Computed values

Q: What does GGA-PBE give for the (111) surface of NiTi2 in Fm-3m (16.7 Å film)?
A: The mean density of states in a window of roughly ±0.2 eV centred on E_F is 1.668 states/eV per atom.

Task: estimate the PBE+U result for a sheet of V2CO2 in I-4m2 (3 layers).
Answer: mean density of states in a window of roughly ±0.2 eV centred on E_F 0.161 states/eV per atom, spin polarization P close to the Fermi level 71.20 % and highest spin magnetic moment among all atomic sites 1.070 Bohr magnetons

Q: What does GGA-PBEsol give for the TaB (001) surface in #225 (4.6 Å thin film)?
A: The mean density of states in a window of roughly ±0.2 eV centred on E_F is 0.273 states/eV per atom.

Task: estimate the GGA-PBE result for TiVGe4 in #22.
Answer: mean density of states in a window of roughly ±0.2 eV centred on E_F 0.460 states/eV per atom

Q: What does GGA-PBEsol give for the TiS (11-20) surface in #187 (11.4 Å thin film)?
A: The mean density of states in a window of roughly ±0.2 eV centred on E_F is 0.743 states/eV per atom.

Q: What does DFT-LDA give for the (010) surface of TiIrO4 in Cmmm (12.9 Å film)?
A: The mean density of states in a window of roughly ±0.2 eV centred on E_F is 0.489 states/eV per atom.

Task: estimate the GGA-PBE result for the α′-Ag3In (111) surface (4.8 Å thin film) (remark: doubtful).
Answer: mean density of states in a window of roughly ±0.2 eV centred on E_F 0.325 states/eV per atom

Task: estimate the r²SCAN result for Ti2Co3Al3 in #160.
Answer: mean density of states in a window of roughly ±0.2 eV centred on E_F 0.854 states/eV per atom, spin polarization P close to the Fermi level -42.29 % and highest spin magnetic moment among all atomic sites 2.148 Bohr magnetons

Task: estimate the GGA-PBE result for W3GeSi5 in #42 (remark: doubtful).
Answer: mean density of states in a window of roughly ±0.2 eV centred on E_F 0.093 states/eV per atom

Q: What does PBE+SOC give for LiPd2Sb in #225?
A: The mean density of states in a window of roughly ±0.2 eV centred on E_F is 0.420 states/eV per atom and the mean Fermi velocity ⟨v_F⟩ is 7.729 10⁵ m/s.

Task: estimate the GGA-PBE result for the Cu3Sn (0001) surface in #194 (8.5 Å thin film).
Answer: mean density of states in a window of roughly ±0.2 eV centred on E_F 0.270 states/eV per atom

Task: estimate the r²SCAN result for the (11-20) surface of AgAl3 in P-6m2 (7.2 Å film) (remark: doubtful).
Answer: mean density of states in a window of roughly ±0.2 eV centred on E_F 0.423 states/eV per atom

Task: estimate the PBE+D3 result for the fluorite-type LuH2 (111) surface in #225 (8.7 Å thin film).
Answer: mean density of states in a window of roughly ±0.2 eV centred on E_F 0.138 states/eV per atom

Q: What does DFT-LDA give for a freestanding sheet of TaSnS4 in #10 (2 ML)?
A: The mean density of states in a window of roughly ±0.2 eV centred on E_F is 0.400 states/eV per atom.

Task: estimate the WC result for Cu2InAl3 in #42.
Answer: mean density of states in a window of roughly ±0.2 eV centred on E_F 0.346 states/eV per atom

Q: What does GGA-PBE give for a (001)-oriented film of MoAs (thickness ≈ 10 Å, Ta substituted for the outermost Mo)?
A: The mean density of states in a window of roughly ±0.2 eV centred on E_F is 0.791 states/eV per atom.